First-principles data

formula, symmetry, method, remark, E_f [eV/atom]
AgCuIn, P3m1, DFT (PBEsol), doubtful: it includes the strain energy of another functional's geometry, 0.07
InNSn2, P63/mmc, DFT (r2SCAN), doubtful: it includes the strain energy of another functional's geometry, 0.33
LaRu3Si2, P6/mmm, PET-MAD-S 1.6 (machine-learned potential), -, -0.67
double perovskite barium indium tantalate, -, LAK, -, -3.07
HfPtSe3Te, P3m1, TPSS, doubtful: it includes the strain energy of another functional's geometry, -0.82
ordered Sn0.375Ge0.375Si0.25, P3m1, PET-OMAD-S (machine-learned potential), -, 0.08
Zr2S2TeSe, P3m1, optB88-vdW, -, -1.52
C4Fe4Gd, P42/n, PBE+U, -, 0.05
CuInSi, I4mm, rev-vdW-DF2, -, 0.27
AgSn2, Fm-3m, DFT (PBEsol), -, 0.00
KYCuO3, Imm2, DFT (r2SCAN), -, -2.07
AgInPt6, P4/mmm, MACE-MPA-0 (machine-learned potential), -, -0.16
ordered PbZr0.5Ti0.5O3, P4mm, SCAN, doubtful: it includes the strain energy of another functional's geometry, -2.70
Hf3NbS8, P-4m2, SevenNet-l3i5 (machine-learned potential), -, -1.14
Hg4S2TeSe, P-4m2, PET-OMat-S (machine-learned potential), -, -0.13
HfMo5N6, P-31m, r2SCAN+SOC, doubtful: it includes the strain energy of another functional's geometry, -0.66